Relaxed structures from a DFT study of interstitial H near the interface of Al2O3 on cation-terminated In0.5Ga0.5As(001)

They can include metastable forms and reference structures, such as a clean host or a free molecule. Learned potentials proposed many of the starting structures, and made any amorphous part.

A periodic cell (Al58As48Ga28H3In28O98, charge -1), relaxed in HSE06:
263
Lattice="11.849 0 0 0 11.7451 0 0.4268 0.5867 31.418" pbc="T T T"
In 6.493 5.639 0.021
In 0.472 0.133 0.055
Ga 9.071 3.149 0.072
O 7.829 10.594 0.115
Ga 2.651 3.308 0.233
In 11.428 6.601 0.277
In 6.124 0.073 0.461
Ga 2.897 9.184 0.828
Ga 8.94 9.275 0.808
As 4.396 4.711 1.524
As 7.655 1.806 1.659
As 10.262 4.696 1.652
As 7.531 7.45 1.745
As 1.687 1.659 1.828
As 1.555 7.468 1.816
As 10.544 10.757 1.858
As 4.434 10.608 2.006
In 0.046 3.197 3.122
In 5.939 3.245 3.089
Ga 9.031 0.341 3.216
Ga 3.114 6.065 3.18
Ga 8.893 6.052 3.24
In 6.004 8.937 3.287
In 0.077 9.1 3.304
Ga 3.014 0.317 3.396
As 1.706 4.599 4.622
As 7.654 10.499 4.621
As 4.486 1.756 4.717
As 10.334 1.792 4.715
As 7.543 4.593 4.699
As 4.361 7.545 4.734
As 10.325 7.531 4.671
As 1.696 10.503 4.791
In 6.055 0.193 6.135
In 0.116 6.074 6.117
Ga 8.977 9.02 6.133
In 11.905 0.258 6.173
Ga 3.056 3.169 6.156
Ga 8.943 3.172 6.192
In 5.996 6.085 6.183
Ga 3.043 9.021 6.231
As 1.697 1.692 7.628
As 7.618 1.656 7.649
As 4.416 4.603 7.646
As 10.366 4.615 7.615
As 1.677 7.522 7.65
As 7.615 7.56 7.623
As 4.458 10.483 7.633
As 10.337 10.473 7.615
Ga 3.062 0.194 9.081
In 6.016 3.126 9.113
In 11.936 3.131 9.117
Ga 3.056 6.053 9.113
Ga 9.002 6.075 9.079
In 6.026 9.007 9.128
In 11.911 8.99 9.1
Ga 8.982 11.914 9.115
As 7.65 4.596 10.544
As 1.681 10.457 10.529
As 4.438 1.63 10.561
As 10.374 1.613 10.577
As 1.68 4.603 10.582
As 4.455 7.485 10.569
As 10.357 7.498 10.589
As 7.634 10.444 10.603
Ga 3.055 3.098 12
Ga 9.001 3.101 12.019
Ga 3.033 8.951 11.967
In 6.103 6.063 12.067
In 11.96 6.056 12.105
Ga 8.972 8.924 12.076
In 6.056 11.945 12.065
In 11.947 11.868 12.075
As 4.488 4.524 13.424
As 4.419 10.389 13.386
As 1.701 1.638 13.484
As 7.658 1.672 13.523
As 10.373 4.526 13.522
As 1.705 7.559 13.542
As 10.352 10.361 13.53
As 7.662 7.483 13.626
Ga 3.184 6.042 14.846
Ga 3.082 11.835 14.836
In 11.916 3.025 15.019
In 6.031 3.12 15.015
In 5.953 9.004 14.974
Ga 8.976 11.844 14.959
Ga 9.021 5.891 15.095
In 11.883 8.915 15.112
As 4.567 1.37 16.317
As 1.917 4.452 16.251
As 4.523 7.361 16.426
As 1.668 10.545 16.39
As 7.471 10.569 16.424
As 10.363 1.479 16.487
As 7.581 4.503 16.581
As 10.436 7.307 16.628
Ga 3.125 2.755 17.638
Ga 8.55 8.698 17.629
Ga 2.968 8.84 17.586
Ga 8.877 2.829 17.943
In 0.586 5.91 17.855
In 6.733 6.719 17.92
In 0.402 0.441 18.032
O 1.458 7.826 18.226
In 6.115 0.435 18.31
O 1.563 2.146 18.548
O 7.873 1.519 18.916
O 4.337 3.356 18.906
H 9.755 3.67 18.92
O 3.712 9.695 18.997
O 8.577 9.875 19.231
H 4.962 8.675 19.266
O 4.146 0.816 19.52
O 3.503 6.085 19.454
O 5.812 8.215 19.513
O 0.687 4.732 19.673
Al 4.682 4.869 19.694
Al 0.831 8.343 19.74
O 6.262 5.67 19.774
O 11.205 9.245 19.835
O 11.624 11.671 19.939
Al 1.14 3.039 20.007
O 5.946 10.809 20.015
Al 7.028 9.444 20.064
Al 10.053 10.632 20.127
Al 4.127 10.922 20.157
Al 4.344 2.304 20.536
Al 8.023 1.542 20.743
O 11.804 7.114 20.696
O 11.482 2.533 20.783
O 2.226 8.383 20.838
O 6.271 2.249 20.866
Al 3.161 6.902 20.903
O 2.575 3.023 21.038
O 9.58 0.54 21.05
Al 0.489 5.57 21.206
Al 6.198 6.849 21.183
O 4.752 4.074 21.323
O 8.586 3.172 21.444
O 7.297 8.29 21.394
Al 11.443 0.845 21.541
Al 10.877 8.481 21.508
O 9.546 9.753 21.617
O 3.18 10.696 21.739
Al 6.689 3.813 21.83
Al 10.307 3.337 21.899
O 2.163 5.734 21.885
O 4.573 7.026 21.935
O 7.408 12.047 21.99
O 4.31 1.247 22.133
O 10.959 4.983 22.161
O 1.249 0.993 22.349
O 6.912 5.571 22.313
Al 3.095 4.174 22.364
Al 2.153 9.327 22.363
O 0.337 9.2 22.502
Al 5.999 1.2 22.565
O 9.858 7.493 22.578
Al 8.47 8.658 22.678
Al 9.017 11.533 22.813
Al 2.87 12.169 22.794
O 10.893 11.568 23.035
O 11.03 2.469 23.26
O 6.55 2.808 23.296
Al 10.31 6.059 23.469
O 2.865 8.168 23.548
O 1.625 3.841 23.555
O 4.169 4.852 23.635
Al 1.028 2.156 23.732
Al 3.842 6.655 23.705
O 8.543 10.076 23.812
Al 11.857 10.364 23.824
O 8.883 1.251 23.939
Al 7.285 6.06 23.995
O 7.605 7.772 23.997
O 1.839 10.424 24.027
O 8.963 5.25 24.224
O 2.805 1.373 24.321
O 6.172 0.589 24.365
O 11.77 6.414 24.419
Al 7.368 1.881 24.53
Al 1.214 5.173 24.704
O 5.252 6.888 24.727
Al 10.332 1.778 24.885
Al 2.422 9.039 25.025
O 12.112 1.536 25.204
Al 5.026 4.794 25.204
O 6.797 4.879 25.218
O 2.657 6.002 25.226
Al 8.177 9.027 25.209
O 11.067 9.655 25.226
O 6.358 9.659 25.458
O 9.527 7.677 25.612
Al 8.534 4.226 25.699
Al 11.42 7.848 25.696
Al 3.699 1.571 25.843
O 10.246 3.446 25.793
Al 6.087 11.355 25.837
O 4.6 3.154 25.934
Al 5.418 8.236 25.881
O 7.84 2.597 26.021
O 1.274 8.383 26.163
O 3.741 8.84 26.156
O 9.774 0.582 26.277
O 1.054 4.377 26.289
O 4.591 11.934 26.533
Al 10.318 10.588 26.694
Al 0.757 1.137 26.809
O 8.629 9.787 26.766
O 4.543 5.461 26.897
Al 2.638 5.189 26.984
O 11.182 6.617 27.044
O 2.408 1.577 27.1
Al 11.44 3.744 27.079
Al 9.419 6.715 27.071
O 6.603 7.56 27.081
O 12.115 11.266 27.052
O 8.721 5.125 27.245
O 6.956 12.14 27.213
Al 8.473 1.362 27.346
Al 2.634 8.184 27.542
Al 4.856 3.764 27.697
O 11.57 2.143 27.859
O 1.96 6.542 27.955
Al 5.618 6.412 28.105
Al 7.688 8.887 28.082
O 3.108 3.902 28.189
O 10.884 9.5 28.198
Al 5.434 12.245 28.345
O 6.27 4.695 28.448
Al 12.16 6.268 28.433
O 4.205 7.675 28.355
O 4.917 2.206 28.454
O 8.773 2.744 28.502
O 8.907 7.508 28.496
O 6.164 9.762 28.549
O 2.007 9.615 28.641
Al 0.408 10.483 28.589
Al 3.09 2.047 28.731
Al 8.002 4.288 28.701
O 11.784 4.561 28.679
O 9.235 12.13 28.827
O 3.744 11.988 29.132
Al 10.596 1.44 29.207
Al 5.222 8.616 29.436
Al 10.059 8.526 29.458
O 8.535 9.566 29.535
O 11.504 7.24 29.677
Al 3.064 10.548 29.733
O 11.775 11.819 29.706
O 6.161 7.137 29.76
Al 8.054 11.206 29.757
O 6.525 12.133 29.83
O 1.727 2.182 29.898
Al 0.638 3.576 30.006
O 8.298 4.777 30.435
O 10.883 2.719 30.538
O 4.183 9.428 30.566
H 4.121 3.259 30.673
O 1.485 4.665 31.082
O 10.468 8.796 31.2
O 2.156 10.821 31.214

A periodic cell (Al58As48Ga28H3In28O98, charge -1), relaxed in HSE06:
263
Lattice="11.849 0 0 0 11.7451 0 0.4268 0.5867 31.418" pbc="T T T"
In 6.502 5.66 0.024
In 0.509 0.122 0.082
Ga 9.08 3.151 0.068
O 7.863 10.6 0.129
Ga 2.67 3.329 0.239
In 11.425 6.622 0.273
In 6.143 0.074 0.471
Ga 2.923 9.18 0.837
Ga 8.968 9.286 0.838
As 4.402 4.747 1.52
As 10.264 4.717 1.646
As 7.658 1.829 1.654
As 7.534 7.477 1.747
As 1.7 1.689 1.832
As 1.552 7.487 1.82
As 10.561 10.787 1.867
As 4.437 10.633 2.007
In 0.058 3.236 3.12
In 5.946 3.284 3.085
Ga 9.041 0.383 3.216
Ga 3.117 6.098 3.183
Ga 8.9 6.087 3.238
In 6.015 8.975 3.292
In 0.095 9.134 3.314
Ga 3.026 0.357 3.4
As 1.705 4.647 4.622
As 7.654 10.556 4.613
As 4.488 1.81 4.713
As 10.335 1.849 4.708
As 7.539 4.647 4.692
As 4.357 7.596 4.727
As 10.318 7.587 4.664
As 1.698 10.559 4.792
In 6.061 0.257 6.131
In 0.116 6.141 6.106
Ga 8.977 9.091 6.13
In 11.909 0.325 6.172
Ga 3.06 3.229 6.157
Ga 8.948 3.243 6.183
In 5.997 6.149 6.18
Ga 3.046 9.084 6.227
As 7.612 1.741 7.63
As 1.69 1.77 7.625
As 4.41 4.679 7.641
As 10.358 4.704 7.602
As 1.664 7.602 7.635
As 7.601 7.647 7.612
As 4.45 10.56 7.62
As 10.328 10.558 7.609
Ga 3.059 0.274 9.076
Ga 8.982 0.281 9.102
In 6.022 3.215 9.107
In 11.938 3.237 9.104
Ga 3.041 6.139 9.099
Ga 8.996 6.178 9.065
In 6.013 9.095 9.125
In 11.908 9.082 9.09
As 4.43 1.727 10.543
As 7.642 4.712 10.527
As 1.661 10.558 10.521
As 10.354 1.754 10.559
As 1.671 4.707 10.58
As 4.413 7.59 10.552
As 10.35 7.602 10.577
As 7.619 10.565 10.571
In 11.941 0.276 12.038
Ga 3.054 3.197 11.989
Ga 9.015 3.269 12.022
In 6.049 6.154 12.03
Ga 2.984 9.038 11.973
Ga 8.972 9.074 12.033
In 6.055 0.317 12.052
In 11.946 6.163 12.11
As 4.385 10.511 13.343
As 4.461 4.628 13.426
As 1.682 1.772 13.471
As 7.64 1.846 13.486
As 7.623 7.614 13.523
As 10.338 10.538 13.476
As 10.382 4.661 13.572
As 1.667 7.659 13.576
Ga 3.093 11.992 14.805
Ga 8.991 0.311 14.89
Ga 3.058 6.024 14.886
In 5.942 9.118 14.875
In 5.997 3.231 15.024
Ga 9.046 6.19 15.037
In 12.037 3.239 15.09
In 11.815 9.073 15.092
As 4.529 1.502 16.34
As 4.486 7.483 16.312
As 1.684 10.671 16.332
As 7.368 10.815 16.255
As 10.401 1.618 16.479
As 7.701 4.594 16.504
As 1.799 4.736 16.532
As 10.333 7.584 16.641
Ga 8.674 9.169 17.401
Ga 2.815 8.827 17.458
Ga 3.064 2.927 17.615
In 6.429 6.463 17.784
In 0.414 0.49 18.024
Ga 8.826 2.788 17.987
In 11.32 5.134 18.069
O 1.414 7.915 18.088
In 6.1 0.418 18.255
O 7.3 8.237 18.397
O 1.638 2.102 18.621
H 4.731 9.347 18.714
O 7.827 1.453 18.935
O 3.831 9.618 18.935
O 4.346 3.291 18.967
H 9.512 3.614 19.119
O 8.806 10.163 19.063
O 3.531 6.033 19.479
O 4.337 0.673 19.582
Al 0.819 8.155 19.641
Al 4.665 4.8 19.773
O 6.176 5.769 19.782
Al 7.375 9.319 19.813
O 0.82 4.577 19.863
O 11.292 9.186 19.88
O 6.02 10.433 19.883
O 11.698 11.648 19.946
Al 1.226 2.917 20.128
Al 10.182 10.613 20.108
Al 4.292 10.811 20.267
Al 4.407 2.208 20.574
Al 8.044 1.454 20.749
O 11.81 6.996 20.705
O 11.512 2.442 20.831
O 2.223 8.291 20.785
O 6.297 2.172 20.922
Al 3.181 6.834 20.922
O 9.616 0.485 21.079
O 2.678 2.873 21.146
O 7.239 8.176 21.211
Al 0.544 5.487 21.285
Al 6.251 6.679 21.329
O 4.818 4.014 21.38
O 8.602 3.079 21.509
Al 10.895 8.389 21.478
O 9.481 9.624 21.481
Al 11.47 0.774 21.568
O 3.216 10.568 21.726
Al 10.34 3.255 21.937
Al 6.745 3.675 21.908
O 2.232 5.685 21.979
O 4.611 6.97 21.95
O 7.415 11.948 21.973
O 4.361 1.057 22.162
O 10.979 4.904 22.219
Al 2.138 9.217 22.315
O 1.274 0.896 22.383
Al 3.137 4.088 22.424
O 6.974 5.432 22.367
O 9.83 7.416 22.54
O 0.334 9.081 22.537
Al 6.033 1.082 22.625
Al 8.425 8.578 22.567
Al 9.028 11.465 22.793
Al 2.882 12.033 22.843
O 10.902 11.445 23
O 11.054 2.375 23.293
O 6.56 2.694 23.364
Al 10.306 6.013 23.473
O 2.869 8.104 23.531
O 1.636 3.769 23.578
O 4.2 4.773 23.679
Al 3.814 6.571 23.732
O 8.552 9.977 23.73
Al 1.062 2.074 23.758
Al 11.873 10.28 23.821
O 7.569 7.703 23.902
O 8.912 1.152 23.956
Al 7.322 5.984 24.041
O 1.868 10.382 23.992
O 2.838 1.306 24.339
O 8.983 5.193 24.261
O 6.227 0.472 24.4
O 11.77 6.37 24.419
Al 7.407 1.772 24.578
Al 1.207 5.116 24.707
O 5.243 6.818 24.739
Al 10.351 1.715 24.914
Al 2.438 8.987 25.001
Al 8.184 8.961 25.144
O 12.132 1.462 25.224
Al 5.05 4.74 25.24
O 2.648 5.955 25.22
O 11.067 9.603 25.229
O 6.817 4.824 25.263
O 6.371 9.58 25.432
O 9.502 7.612 25.566
Al 8.556 4.164 25.734
Al 11.424 7.8 25.678
O 10.264 3.387 25.815
Al 3.724 1.516 25.868
Al 5.415 8.175 25.876
Al 6.116 11.265 25.885
O 7.87 2.536 26.038
O 4.623 3.098 25.964
O 1.28 8.346 26.14
O 3.745 8.795 26.145
O 9.786 0.538 26.308
O 1.056 4.333 26.298
O 4.617 11.877 26.554
O 8.626 9.739 26.713
Al 10.319 10.542 26.692
Al 0.776 1.082 26.832
O 4.534 5.415 26.909
Al 2.635 5.145 26.996
O 11.169 6.61 27.044
O 2.426 1.528 27.115
Al 11.454 3.694 27.099
Al 9.404 6.691 27.06
O 6.597 7.505 27.074
O 12.131 11.211 27.059
O 6.984 12.088 27.24
O 8.733 5.092 27.26
Al 8.488 1.334 27.387
Al 2.628 8.146 27.533
Al 4.857 3.72 27.724
O 11.59 2.097 27.877
O 1.944 6.508 27.946
Al 7.662 8.875 28.043
Al 5.609 6.379 28.115
O 3.106 3.857 28.201
O 10.861 9.485 28.204
Al 12.143 6.247 28.435
O 4.191 7.631 28.355
Al 5.442 12.187 28.362
O 4.927 2.159 28.477
O 8.722 2.727 28.522
O 6.258 4.672 28.469
O 8.889 7.501 28.474
O 6.107 9.736 28.465
O 2.004 9.566 28.647
Al 0.408 10.435 28.6
Al 7.992 4.278 28.721
O 11.785 4.535 28.682
Al 3.098 2.002 28.75
O 9.267 12.126 28.866
O 3.742 11.948 29.142
Al 10.657 1.386 29.247
Al 5.21 8.598 29.413
Al 10.024 8.513 29.453
O 8.487 9.556 29.507
O 6.167 7.135 29.749
O 11.478 7.224 29.673
Al 3.058 10.51 29.738
O 11.813 11.773 29.724
Al 8.083 11.205 29.782
O 6.529 12.077 29.845
O 1.734 2.156 29.911
Al 0.655 3.562 30.016
O 8.306 4.79 30.44
O 10.901 2.701 30.545
O 4.192 9.404 30.565
H 4.134 3.268 30.679
O 1.501 4.667 31.07
O 10.456 8.811 31.183
O 2.165 10.797 31.223

A periodic cell (Al58As48Ga28H2In28O98), relaxed in r2SCAN:
262
Lattice="11.849 0 0 0 11.7451 0 0.4268 0.5867 31.418" pbc="T T T"
In 6.531 5.636 0.021
In 0.467 0.118 0.062
Ga 9.1 3.14 0.101
O 7.884 10.602 0.131
Ga 2.667 3.317 0.243
In 11.434 6.613 0.275
In 6.139 0.07 0.456
Ga 2.917 9.178 0.862
Ga 8.982 9.284 0.853
As 4.39 4.749 1.518
As 7.656 1.819 1.661
As 10.264 4.719 1.663
As 7.542 7.476 1.749
As 1.688 1.674 1.829
As 1.555 7.476 1.832
As 10.557 10.787 1.889
As 4.433 10.639 2.009
In 0.06 3.229 3.124
In 5.933 3.279 3.081
Ga 9.031 0.375 3.229
Ga 3.115 6.092 3.193
Ga 8.894 6.084 3.247
In 6.011 8.973 3.288
In 0.093 9.124 3.322
Ga 3.017 0.358 3.398
As 1.701 4.645 4.638
As 7.649 10.55 4.629
As 4.473 1.809 4.722
As 10.321 1.849 4.718
As 7.532 4.639 4.697
As 4.346 7.602 4.736
As 10.308 7.581 4.68
As 1.698 10.557 4.797
In 6.049 0.256 6.138
In 0.108 6.136 6.122
Ga 8.971 9.085 6.136
In 11.901 0.321 6.168
Ga 3.052 3.229 6.163
Ga 8.934 3.239 6.188
In 5.989 6.147 6.176
Ga 3.041 9.091 6.233
As 7.604 1.739 7.649
As 1.683 1.767 7.633
As 4.396 4.684 7.648
As 10.336 4.696 7.621
As 1.664 7.61 7.649
As 7.595 7.64 7.622
As 4.433 10.568 7.643
As 10.319 10.557 7.617
Ga 3.047 0.29 9.09
Ga 8.972 0.27 9.103
In 6.003 3.218 9.11
In 11.92 3.22 9.109
Ga 3.037 6.148 9.1
Ga 8.978 6.173 9.074
In 6.003 9.09 9.123
In 11.903 9.089 9.098
As 1.657 10.57 10.544
As 10.339 1.731 10.581
As 4.402 1.754 10.572
As 1.657 4.717 10.568
As 7.617 4.713 10.551
As 4.412 7.586 10.575
As 10.332 7.602 10.581
As 7.612 10.553 10.58
In 6.044 0.319 12.034
Ga 3.025 3.245 11.998
Ga 8.984 3.247 12.01
Ga 2.998 9.058 11.968
Ga 8.956 9.057 12.033
In 11.932 0.267 12.077
In 6.041 6.158 12.077
In 11.932 6.16 12.093
As 4.388 10.52 13.358
As 1.65 1.837 13.485
As 7.625 1.833 13.493
As 4.407 4.67 13.489
As 10.308 10.5 13.501
As 10.352 4.656 13.552
As 7.646 7.604 13.58
As 1.661 7.666 13.553
Ga 3.068 0.289 14.745
Ga 8.986 0.311 14.889
Ga 3.048 6.14 14.932
In 5.98 9.156 14.899
In 5.962 3.212 15.013
In 11.926 3.232 15.111
Ga 9.011 6.083 15.067
In 11.8 9.01 15.073
As 1.606 10.72 16.207
As 4.493 1.484 16.331
As 7.456 10.784 16.305
As 4.493 7.579 16.382
As 10.365 1.595 16.499
As 7.64 4.559 16.53
As 1.766 4.73 16.488
As 10.374 7.453 16.685
Ga 2.897 9.073 17.407
Ga 8.756 9.134 17.496
Ga 3.069 2.928 17.624
In 6.416 6.463 17.794
In 0.426 0.499 18.02
Ga 8.877 2.837 18.003
O 1.525 8.022 18.15
In 6.085 0.412 18.279
In 0.493 6.207 18.307
O 7.378 8.184 18.389
O 1.622 2.141 18.58
O 7.855 1.512 18.924
O 4.341 3.349 18.937
H 9.644 3.724 19.019
O 2.819 10.042 19.087
O 8.755 10.186 19.12
O 3.379 6.04 19.507
O 4.34 0.719 19.596
Al 1.362 9.005 19.587
O 5.735 10.268 19.672
O 0.742 4.642 19.763
Al 4.589 4.856 19.781
O 6.08 5.849 19.789
Al 7.23 9.318 19.759
O 11.511 9.354 19.833
O 11.675 11.78 19.954
Al 1.166 2.972 20.067
Al 10.204 10.66 20.125
Al 4.051 10.805 20.143
O 11.806 6.976 20.469
Al 4.39 2.263 20.571
Al 8.032 1.49 20.745
O 11.483 2.518 20.817
O 6.292 2.219 20.896
O 2.281 8.336 20.946
Al 3.117 6.83 20.994
O 9.595 0.508 21.113
O 2.616 2.944 21.084
Al 0.48 5.53 21.248
O 7.215 8.228 21.194
Al 11.024 8.358 21.335
O 4.771 4.041 21.369
Al 6.219 6.73 21.357
O 9.609 9.56 21.412
O 8.586 3.113 21.499
Al 11.445 0.862 21.631
O 3.213 10.632 21.798
Al 10.315 3.3 21.941
Al 6.729 3.704 21.906
O 7.364 11.938 21.915
O 2.146 5.676 21.991
O 4.571 6.944 21.983
O 4.324 1.215 22.168
O 10.981 4.923 22.232
O 1.271 0.935 22.384
Al 3.091 4.091 22.432
O 6.948 5.454 22.356
O 9.916 7.406 22.468
Al 8.514 8.569 22.494
O 0.358 9.065 22.521
Al 2.176 9.261 22.468
Al 6.005 1.102 22.605
Al 9 11.504 22.803
Al 2.895 12.119 22.815
O 10.883 11.454 23.029
O 11.032 2.328 23.246
O 6.54 2.71 23.356
Al 10.299 6.043 23.488
O 1.627 3.756 23.604
O 2.901 8.109 23.633
O 4.181 4.759 23.694
O 8.569 9.977 23.669
Al 1.064 2.069 23.79
Al 3.828 6.568 23.8
O 7.625 7.698 23.829
Al 11.825 10.235 23.817
O 8.853 1.179 23.947
Al 7.29 6 24.044
O 1.81 10.342 24.068
O 8.97 5.186 24.237
O 6.187 0.47 24.372
O 2.818 1.295 24.356
O 11.775 6.369 24.437
Al 7.347 1.788 24.601
Al 1.204 5.115 24.727
O 5.304 6.817 24.73
Al 10.332 1.682 24.895
Al 8.192 8.947 25.095
Al 2.42 8.989 25.097
O 12.111 1.454 25.231
Al 5.058 4.652 25.24
O 6.819 4.791 25.248
O 11.037 9.56 25.235
O 2.652 5.948 25.251
O 6.37 9.55 25.389
O 9.49 7.569 25.553
Al 8.555 4.146 25.708
Al 11.421 7.775 25.704
O 10.255 3.361 25.779
Al 6.093 11.231 25.848
Al 3.711 1.464 25.881
Al 5.413 8.164 25.892
O 4.647 3.027 25.963
O 7.845 2.526 26.069
O 1.262 8.319 26.213
O 3.745 8.76 26.217
O 9.765 0.5 26.268
O 1.054 4.306 26.307
O 4.587 11.803 26.537
O 8.605 9.703 26.694
Al 10.3 10.509 26.698
Al 0.757 1.05 26.84
O 4.551 5.361 26.903
Al 2.638 5.108 27.019
O 2.411 1.492 27.122
Al 11.436 3.668 27.088
O 11.156 6.568 27.051
Al 9.392 6.653 27.055
O 6.585 7.475 27.081
O 12.112 11.176 27.062
O 6.961 12.052 27.201
O 8.741 5.041 27.255
Al 8.475 1.275 27.364
Al 2.615 8.098 27.598
Al 4.876 3.663 27.735
O 11.565 2.07 27.868
O 1.934 6.454 27.983
Al 7.639 8.838 28.033
Al 5.614 6.332 28.127
O 3.123 3.811 28.208
O 10.831 9.452 28.211
Al 12.123 6.207 28.45
O 4.178 7.56 28.409
O 6.062 9.713 28.439
Al 5.429 12.1 28.353
O 4.931 2.09 28.467
O 8.822 2.662 28.538
O 6.286 4.612 28.474
O 8.874 7.464 28.466
Al 12.22 10.417 28.621
Al 8.031 4.217 28.721
O 11.762 4.496 28.686
O 1.968 9.525 28.69
Al 3.097 1.954 28.757
O 9.246 12.045 28.814
O 3.723 11.901 29.145
Al 10.563 1.416 29.225
Al 5.202 8.566 29.433
Al 9.998 8.476 29.461
O 8.441 9.501 29.521
O 6.196 7.115 29.746
O 11.442 7.185 29.68
O 11.756 11.775 29.72
Al 3.032 10.474 29.765
Al 8.085 11.16 29.789
O 6.528 12.027 29.831
O 1.732 2.133 29.916
Al 0.647 3.538 30.02
O 8.335 4.75 30.435
O 10.899 2.68 30.57
O 4.186 9.381 30.588
H 4.135 3.259 30.691
O 1.495 4.655 31.067
O 10.462 8.817 31.181
O 2.142 10.782 31.249
